Computed values

When Ti12Mn12N5 [F-43m, no. 216] is calculated with PBEsol, the largest atom-resolved magnetic moment is 0.89 μB, the saturation magnetization is 0.07 T, the absolute spin polarisation at the Fermi level is 6 % and the E(lowest non-FM order) − E(FM) is -8 meV per magnetic atom.
We ran r2SCAN on Pt3AlO2 [P-3m1, no. 164] (remark: the magnetic order is undecided) and found that its largest atom-resolved magnetic moment is 0.18 μB, its saturation magnetization is 0.03 T, its absolute spin polarisation at the Fermi level is 9 % and its E(lowest non-FM order) − E(FM) is 0.0 meV per magnetic atom.
We ran r2SCAN on Mn2PdSi [Fm-3m, no. 225] and found that its largest atom-resolved magnetic moment is 3.75 μB, its saturation magnetization is 0.00 T, its absolute spin polarisation at the Fermi level is 0.00 % and its E(lowest non-FM order) − E(FM) is -103 meV per magnetic atom.
We ran r2SCAN on NiMnTe [F-43m, no. 216] (remark: the magnetic order is undecided) and found that its largest atom-resolved magnetic moment is 4.12 μB, its saturation magnetization is 1.08 T, its absolute spin polarisation at the Fermi level is 63 % and its E(lowest non-FM order) − E(FM) is 1.6 meV per magnetic atom.
When FeScSb2O6 [P2_1/c, no. 14] is calculated with r²SCAN+U+rVV10, the largest atom-resolved magnetic moment is 3.89 μB, the saturation magnetization is 0.00 T and the E(lowest non-FM order) − E(FM) is -181 meV per magnetic atom.
When LaFeGa4Ge2 [P4/mmm, no. 123] is calculated with r2SCAN, the largest atom-resolved magnetic moment is 1.95 μB, the saturation magnetization is 0.00 T, the absolute spin polarisation at the Fermi level is 0.00 % and the E(lowest non-FM order) − E(FM) is -100 meV per magnetic atom.
We ran r2SCAN on LiGdHfO4 [Pbcm] and found that its largest atom-resolved magnetic moment is 6.82 μB, its saturation magnetization is 0.00 T and its E(lowest non-FM order) − E(FM) is -2 meV per magnetic atom.
When Nd2TiVO6 [P21/c] is calculated with r2SCAN (remark: 4f moments left out), the largest atom-resolved magnetic moment is 1.93 μB, the saturation magnetization is 0.00 T and the E(lowest non-FM order) − E(FM) is -26 meV per magnetic atom.
When Ag3Fe3Ga2O3F12 [R32] is calculated with r2SCAN, the largest atom-resolved magnetic moment is 3.72 μB, the saturation magnetization is 0.00 T and the E(lowest non-FM order) − E(FM) is -279.5 meV per magnetic atom.
We ran r2SCAN on YCo [I4_1/amd, no. 141] and found that its largest atom-resolved magnetic moment is 1.43 μB, its saturation magnetization is 0.00 T, its absolute spin polarisation at the Fermi level is 0.00 % and its E(lowest non-FM order) − E(FM) is -39 meV per magnetic atom. As measured, YCo (amorphous) has a saturation moment per atom of 0.3 μB (film, 4.2 K).
We ran r²SCAN+rVV10 on Cu2MnWTe5 [P-42_1m, no. 113] and found that its largest atom-resolved magnetic moment is 4.05 μB, its saturation magnetization is 0.00 T and its E(lowest non-FM order) − E(FM) is -492 meV per magnetic atom.
We ran r²SCAN+U on Mn2FeWO6 [P1, no. 1] (remark: the magnetic order is undecided) and found that its largest atom-resolved magnetic moment is 4.17 μB, its saturation magnetization is 0.61 T and its E(lowest non-FM order) − E(FM) is -28.4 meV per magnetic atom.
We ran r2SCAN on Na2NiBr4 [Pbam, no. 55] and found that its largest atom-resolved magnetic moment is 1.57 μB, its saturation magnetization is 0.00 T and its E(lowest non-FM order) − E(FM) is -3 meV per magnetic atom.
We ran r²SCAN+U+rVV10 on FePdSbO5 [P21] and found that its largest atom-resolved magnetic moment is 3.98 μB, its saturation magnetization is 0.00 T and its E(lowest non-FM order) − E(FM) is -90 meV per magnetic atom.
When BeNiAlO4 [P21/c] is calculated with HSE06, the largest atom-resolved magnetic moment is 0.89 μB, the saturation magnetization is 0.00 T and the E(lowest non-FM order) − E(FM) is -186 meV per magnetic atom.
When Ti2O3 [C2/c, no. 15] is calculated with r²SCAN+U+rVV10 (remark: the magnetic order is undecided), the largest atom-resolved magnetic moment is 0.61 μB, the saturation magnetization is 0.00 T and the E(lowest non-FM order) − E(FM) is -0.7 meV per magnetic atom.